{"compound": "AlCuHf2", "space_group": "P4/mmm", "method": "DFT (r2SCAN)", "reflectance (450 nm) [%]": 51, "reflectance (550 nm) [%]": 55, "reflectance (633 nm) [%]": 61, "reflectance (650 nm) [%]": 60}
{"compound": "Zn4MgSr2Si3", "space_group": "P-4m2", "method": "DFT (r2SCAN)", "reflectance (450 nm) [%]": 52, "reflectance (550 nm) [%]": 50, "reflectance (633 nm) [%]": 51, "reflectance (650 nm) [%]": 50}
{"compound": "RuNbAs", "space_group": "Pnma", "method": "DFT (r2SCAN)", "reflectance (450 nm) [%]": 56, "reflectance (550 nm) [%]": 58, "reflectance (633 nm) [%]": 57, "reflectance (650 nm) [%]": 57}
{"compound": "CoMgLa3", "space_group": "Pm-3m", "method": "DFT (r2SCAN)", "reflectance (450 nm) [%]": 46, "reflectance (550 nm) [%]": 57, "reflectance (633 nm) [%]": 52, "reflectance (650 nm) [%]": 52}
{"compound": "MgY3Sr3S8", "space_group": "R-3m", "method": "r²SCAN+rVV10", "reflectance (450 nm) [%]": 15, "reflectance (550 nm) [%]": 12, "reflectance (633 nm) [%]": 10, "reflectance (650 nm) [%]": 9}
{"compound": "InTi5Sb2", "space_group": "I4/mcm", "method": "DFT (r2SCAN)", "reflectance (450 nm) [%]": 41, "reflectance (550 nm) [%]": 45, "reflectance (633 nm) [%]": 48, "reflectance (650 nm) [%]": 49}
{"compound": "Nb15Ta", "space_group": "Cmmm", "method": "DFT (r2SCAN)", "reflectance (450 nm) [%]": 57, "reflectance (550 nm) [%]": 53, "reflectance (633 nm) [%]": 53, "reflectance (650 nm) [%]": 54}
{"compound": "Cu2Ca3Sb3", "space_group": "Cmcm", "method": "DFT (r2SCAN)", "reflectance (450 nm) [%]": 45, "reflectance (550 nm) [%]": 37, "reflectance (633 nm) [%]": 38, "reflectance (650 nm) [%]": 38}
{"compound": "Bi2AgCa", "space_group": "P4/mmm", "method": "r²SCAN+rVV10", "reflectance (450 nm) [%]": 55, "reflectance (550 nm) [%]": 62, "reflectance (633 nm) [%]": 71, "reflectance (650 nm) [%]": 71}
{"compound": "AlInPt2Mg4", "space_group": "P-6m2", "method": "DFT (r2SCAN)", "reflectance (450 nm) [%]": 48, "reflectance (550 nm) [%]": 59, "reflectance (633 nm) [%]": 53, "reflectance (650 nm) [%]": 53}
{"compound": "In", "space_group": "Im-3m", "method": "DFT (r2SCAN)", "reflectance (450 nm) [%]": 92, "reflectance (550 nm) [%]": 93, "reflectance (633 nm) [%]": 93, "reflectance (650 nm) [%]": 93}
{"compound": "Bi2SnLa4Se", "space_group": "P2/m", "method": "r²SCAN+rVV10", "reflectance (450 nm) [%]": 36, "reflectance (550 nm) [%]": 35, "reflectance (633 nm) [%]": 34, "reflectance (650 nm) [%]": 34}
{"compound": "La2PtAl6", "space_group": "P-3m1", "method": "DFT (r2SCAN)", "reflectance (450 nm) [%]": 54, "reflectance (550 nm) [%]": 58, "reflectance (633 nm) [%]": 59, "reflectance (650 nm) [%]": 60}
{"compound": "AuBaTe2", "space_group": "I-42d", "method": "r²SCAN+rVV10", "reflectance (450 nm) [%]": 29, "reflectance (550 nm) [%]": 31, "reflectance (633 nm) [%]": 28, "reflectance (650 nm) [%]": 29}
{"compound": "MgTa4Ir5", "space_group": "P4/mmm", "method": "DFT (r2SCAN)", "reflectance (450 nm) [%]": 54, "reflectance (550 nm) [%]": 51, "reflectance (633 nm) [%]": 47, "reflectance (650 nm) [%]": 47}
{"compound": "Rh10As4P", "space_group": "R-3m", "method": "DFT (r2SCAN)", "reflectance (450 nm) [%]": 40, "reflectance (550 nm) [%]": 50, "reflectance (633 nm) [%]": 49, "reflectance (650 nm) [%]": 49}